Computed values

Formula & Space group & Case & Method & Remark & Result \\
\hline
bare Ir(111) & - & surface Ir atom (bonded to 9 Ir, and to C of the adsorbate; 0.1 Å above the adsorbate-free surface's top heavy atom; one of 2 alike) beside intact adsorbed CF2, coverage 0.98 per nm² & r²SCAN+rVV10 & - & min. Ir-Ir bond distance 2.70 Å; longest Ir–Ir bond length 2.79 Å; Ir(surface)-C(adsorbate) bond distance 2.06 Å \\
a-HfO₂ with OH coverage of 6.7 nm⁻² & - & surface Hf atom (bonded to 6 O, and to F of the adsorbate; 1.4 Å below the adsorbate-free surface's top heavy atom) beside intact adsorbed hexafluoroacetylacetone (enol), areal coverage of 0.84 per square nanometer & PBEsol ΔSCF on r²SCAN+rVV10 geometries & its lab check passed, but had no case like this; one small patch, and a learned potential made the glass; its calibration, in a metal, may not carry over; at best metastable, as a reacted form is lower; a bond of the surface opens; less sure for a transition metal in a compound & hafnium 4f7/2 ionisation energy referred to the adsorbate-free surface's vacuum level after calibration against a single measured line 21.04 eV \\
AlCl₃ adsorbate on Cl-modified α-cristobalite SiO₂(101) (Cl: 4.9 nm⁻²) & - & undissociated, 0.61 molecules/nm² & HSE06-D3//r²SCAN+rVV10 & not checked against measurements; counts from the monomer, though the vapour can be largely dimers & adsorbate binding energy E_b (more negative = stronger binding) -0.69 eV \\
the gas-phase dissociation AlMe2(NH3)⁺ → AlMe(NH3)⁺ + CH3 & - & - & ωB97M-V//ωB97X-D3(BJ) & not checked against measurements & ΔE_diss(0 K) 3.76 eV \\
amorphous In-Ga oxide (In:Ga = 1:1) & - & O atom (of a hydroxyl; neighbours In at 2.18 Å (which has 6 O), In at 2.22 Å (6 O), In at 2.38 Å (7 O); H at 0.980 Å; 0.98 Å from the defect) at interstitial H (charge +1; as a hydroxyl; nearest metals In at 2.6 Å, In at 2.7 Å, In at 2.7 Å, In at 3.0 Å and Ga at 3.0 Å) & r²SCAN with a full core hole & such values missed their lab check; a learned potential made the glass; includes a lasting rearrangement of the glass & chemical shift of the O K absorption edge onset vs. the same atom with the defect absent 2.06 eV; O K-edge NEXAFS centroid shift referenced to the same atom without the defect 1.22 eV \\
free-standing ML 2H-WS₂ containing a same-plane V_SV_S divacancy & - & - & HSE & such values missed their lab check & (0/-1) defect level above the top of the valence band 1.87 eV; (0/-1) defect level below the bottom of the conduction band 0.49 eV; position of the 0/-1 defect transition level relative to E_vac -4.24 eV \\
isolated Na adatom on an unsupported 1T-PtSe₂ monolayer & - & - & r²SCAN+rVV10 & - & most stable charge state for E_F at midgap 1 e \\
polar orthorhombic (Pca21) ZrO2 with Ba on 3.12% of the cation sites and compensating vacancies on 1.56% of the O sites & - & stress-free, one quasi-random Zr31BaO63 cell & r²SCAN+rVV10 & - & Bader charge of Ba (average) 1.53 e; Bader charge of Zr (average) 2.68 e; Bader charge of O (average) -1.34 e \\
MoSi2-type Hf₂Cu & I4/mmm & r²SCAN geometry & HSE06 + Boltzmann transport with a constant mean free path & the same calculation in r2SCAN missed its lab check & Hall carrier concentration n_H at 295 K (from the magnitude of the mean R_H) 2.56 ×10²² cm⁻³; Hall mobility at 295 K normalized to a 1 nm mean free path 1.34 cm2/V·s \\
niobium carbide (NbC) & Fm3̄m & migration of the H interstitial, rate-limiting transition state for 3D diffusion, H with 4 C and 3 Nb neighbors & r²SCAN & - & ħω of H (softer of two modes perpendicular to the path, fixed host) 153 meV; upper local-mode energy ħω_⊥ of hydrogen transverse to the path (frozen host) 153 meV \\
IGZO (InGaZnO₄) & P2/m & N_O-N_O complex, row-ordered Ga/Zn, charge state +3, C1 symmetry & r²SCAN & further local modes may be missing & nitrogen–nitrogen bond distance in the defect centre 1.175 Å; total spin magnetic moment 1 Bohr magnetons \\
electron-impact ion-pair formation from gas-phase GaH₂(NH₃) giving GaH(NH₃)⁺ and H⁻ & - & - & r²SCAN-D4//ωB97X-D3(BJ) & not checked against measurements & thermodynamic threshold energy at 0 K 8.32 eV \\
a-Ga₂O₃ with interstitial Cl & - & site that at charge -1 holds Cl as chloride bridging three Ga cations at 2.36, 2.46 and 2.59 Å, Fermi energy at the conduction band bottom, half of one Cl₂ molecule as reference & HSE & a learned potential made the glass; not checked against measurements; one site in one model & formation energy of the defect in the -1 charge state -1.30 eV \\
hydroxylated monoclinic ZrO2(-111), with 4.5 bridging OH per nm² & - & band of the bend of OH bonded to two Zr (the lower in wavenumber of 2 such; 2 modes per cell) at the reacting site after the step O-H* + HfCl4 → O-HfCl3* + HCl, 1.3 nm² cell & r²SCAN+rVV10 & not checked against measurements; the product may have lower forms & integrated IR absorption intensity per cell, polarised along the surface normal 15 km/mol \\
amorphous 2:1:1 indium-gallium-zinc oxide & - & O atom (bonded to 2 In and 1 Ga; 2.57 Å from the defect) at interstitial H (charge +1; as a hydroxyl; nearest metals Zn at 2.4 Å, Ga at 2.5 Å, In at 2.7 Å, Zn at 2.8 Å and Ga at 3.1 Å) & r²SCAN & such values missed their lab check; a learned potential made the glass & C_Q(¹⁷O) 3.41 MHz; quadrupolar asymmetry 0.50 \\
coordination of the NO₂⁻ anion to [Cu(H₂O)₄]⁺ in water to yield neutral [Cu(NO₂)(H₂O)₃] and release one H₂O & - & ligand, in any protonation state: nitrite & r²SCAN-D4/SMD//B3LYP-D4 with 12 explicit outer waters & the same calculation in ωB97M-V/SMD missed its lab check; the method's mean absolute error on like measurements is 1.9 log units & log10 K_assoc at T = 25 °C 8.0 \\